Calculated properties

[r²SCAN] Zn4Ti3Ge3O16 (P-1): formation energy = -2.2 eV/atom